Computed values

At the r²SCAN+rVV10 level, CuAlP2Se6 [R3] shows an rms vibrational amplitude of copper along a single axis at T = 0 K of 0.059 Å, an rms vibrational amplitude of aluminum along a single axis at T = 0 K of 0.056 Å, an rms vibrational amplitude of phosphorus along a single axis at T = 0 K of 0.047 Å and an rms vibrational amplitude of selenium along a single axis at T = 0 K of 0.045 Å. At the r²SCAN level, NiCo2S4 [Fd-3m] shows an rms vibrational amplitude of nickel along a single axis at T = 0 K of 0.040 Å, an rms vibrational amplitude of cobalt along a single axis at T = 0 K of 0.039 Å and an rms vibrational amplitude of sulfur along a single axis at T = 0 K of 0.045 Å. According to r²SCAN, TbMn2Si2 [I4/mmm] has an rms vibrational amplitude of terbium along a single axis at T = 0 K of 0.033 Å, an rms vibrational amplitude of manganese along a single axis at T = 0 K of 0.042 Å and an rms vibrational amplitude of silicon along a single axis at T = 0 K of 0.048 Å. At the r²SCAN+U level, ZnCrP2O7 [P-1] shows an rms vibrational amplitude of zinc along a single axis at T = 0 K of 0.044 Å, an rms vibrational amplitude of chromium along a single axis at T = 0 K of 0.045 Å, an rms vibrational amplitude of phosphorus along a single axis at T = 0 K of 0.039 Å and an rms vibrational amplitude of oxygen along a single axis at T = 0 K of 0.058 Å. At the r²SCAN level, Dy2CuB8O16 [P21/c] shows an rms vibrational amplitude of dysprosium along a single axis at T = 0 K of 0.031 Å, an rms vibrational amplitude of copper along a single axis at T = 0 K of 0.040 Å, an rms vibrational amplitude of boron along a single axis at T = 0 K of 0.051 Å and an rms vibrational amplitude of oxygen along a single axis at T = 0 K of 0.056 Å. At the r²SCAN+rVV10 level, FrYbCl3 [Pm-3m] shows an rms vibrational amplitude of francium along a single axis at T = 0 K of 0.045 Å, an rms vibrational amplitude of ytterbium along a single axis at T = 0 K of 0.037 Å and an rms vibrational amplitude of chlorine along a single axis at T = 0 K of 0.069 Å. At the r²SCAN+rVV10 level, Ca2Cu [Pnma] shows an rms vibrational amplitude of calcium along a single axis at T = 0 K of 0.060 Å and an rms vibrational amplitude of copper along a single axis at T = 0 K of 0.052 Å. According to r²SCAN, RhAsS [P213] has an rms vibrational amplitude of rhodium along a single axis at T = 0 K of 0.030 Å, an rms vibrational amplitude of arsenic along a single axis at T = 0 K of 0.034 Å and an rms vibrational amplitude of sulfur along a single axis at T = 0 K of 0.042 Å. At the r²SCAN level, Mg2ZnSb2 [P3m1] shows an rms vibrational amplitude of magnesium along a single axis at T = 0 K of 0.069 Å, an rms vibrational amplitude of zinc along a single axis at T = 0 K of 0.054 Å and an rms vibrational amplitude of antimony along a single axis at T = 0 K of 0.044 Å. According to r²SCAN, Heusler alloy Ru2TiGe has an rms vibrational amplitude of ruthenium along a single axis at T = 0 K of 0.031 Å, an rms vibrational amplitude of titanium along a single axis at T = 0 K of 0.038 Å and an rms vibrational amplitude of germanium along a single axis at T = 0 K of 0.036 Å. According to r²SCAN, Zr3Si [P42/n] has an rms vibrational amplitude of zirconium along a single axis at T = 0 K of 0.038 Å and an rms vibrational amplitude of silicon along a single axis at T = 0 K of 0.048 Å. At the r²SCAN+rVV10 level, 2H-tungsten ditelluride [P63/mmc] shows an rms vibrational amplitude of tungsten along a single axis at T = 0 K of 0.030 Å and an rms vibrational amplitude of tellurium along a single axis at T = 0 K of 0.034 Å. According to r²SCAN, HgIn [R-3m] has an rms vibrational amplitude of mercury along a single axis at T = 0 K of 0.049 Å and an rms vibrational amplitude of indium along a single axis at T = 0 K of 0.056 Å. At the r²SCAN level, Ho2O2(SO4) (holmium oxysulfate) [C2/c] shows an rms vibrational amplitude of holmium along a single axis at T = 0 K of 0.030 Å, an rms vibrational amplitude of sulfur along a single axis at T = 0 K of 0.039 Å and an rms vibrational amplitude of oxygen along a single axis at T = 0 K of 0.056 Å. According to r²SCAN+rVV10, Cs2HfS3 [Cmcm] has an rms vibrational amplitude of cesium along a single axis at T = 0 K of 0.051 Å, an rms vibrational amplitude of hafnium along a single axis at T = 0 K of 0.035 Å and an rms vibrational amplitude of sulfur along a single axis at T = 0 K of 0.061 Å. At the r²SCAN level, potassium chlorate phase II [R3m] shows an rms vibrational amplitude of potassium along a single axis at T = 0 K of 0.067 Å, an rms vibrational amplitude of chlorine along a single axis at T = 0 K of 0.053 Å and an rms vibrational amplitude of oxygen along a single axis at T = 0 K of 0.079 Å. At the r²SCAN+rVV10 level, Ba4SnTe5 [I4] shows an rms vibrational amplitude of barium along a single axis at T = 0 K of 0.042 Å, an rms vibrational amplitude of tin along a single axis at T = 0 K of 0.053 Å and an rms vibrational amplitude of tellurium along a single axis at T = 0 K of 0.044 Å. At the r²SCAN level, B2 cesium auride shows an rms vibrational amplitude of cesium along a single axis at T = 0 K of 0.052 Å and an rms vibrational amplitude of gold along a single axis at T = 0 K of 0.052 Å. According to r²SCAN+rVV10, La2Br5 [P21/m] has an rms vibrational amplitude of lanthanum along a single axis at T = 0 K of 0.039 Å and an rms vibrational amplitude of bromine along a single axis at T = 0 K of 0.048 Å. At the r²SCAN level, Ba2MoO5 [Pna21] shows an rms vibrational amplitude of barium along a single axis at T = 0 K of 0.038 Å, an rms vibrational amplitude of molybdenum along a single axis at T = 0 K of 0.034 Å and an rms vibrational amplitude of oxygen along a single axis at T = 0 K of 0.063 Å. At the r²SCAN+rVV10 level, Pt(NO3)2 (platinum(II) nitrate) [P21/c] shows an rms vibrational amplitude of platinum along a single axis at T = 0 K of 0.032 Å, an rms vibrational amplitude of nitrogen along a single axis at T = 0 K of 0.052 Å and an rms vibrational amplitude of oxygen along a single axis at T = 0 K of 0.063 Å. According to r²SCAN+rVV10, Cu2CdSiTe2Se2 [Fmm2] has an rms vibrational amplitude of copper along a single axis at T = 0 K of 0.054 Å, an rms vibrational amplitude of cadmium along a single axis at T = 0 K of 0.047 Å, an rms vibrational amplitude of silicon along a single axis at T = 0 K of 0.050 Å, an rms vibrational amplitude of tellurium along a single axis at T = 0 K of 0.039 Å and an rms vibrational amplitude of selenium along a single axis at T = 0 K of 0.044 Å. At the r²SCAN+rVV10 level, Sr2Bi2O2Te3 [C2/m] shows an rms vibrational amplitude of strontium along a single axis at T = 0 K of 0.044 Å, an rms vibrational amplitude of bismuth along a single axis at T = 0 K of 0.036 Å, an rms vibrational amplitude of oxygen along a single axis at T = 0 K of 0.060 Å and an rms vibrational amplitude of tellurium along a single axis at T = 0 K of 0.043 Å. At the r²SCAN level, La2MgHfO6 [P21/c] shows an rms vibrational amplitude of lanthanum along a single axis at T = 0 K of 0.034 Å, an rms vibrational amplitude of magnesium along a single axis at T = 0 K of 0.048 Å, an rms vibrational amplitude of hafnium along a single axis at T = 0 K of 0.027 Å and an rms vibrational amplitude of oxygen along a single axis at T = 0 K of 0.058 Å.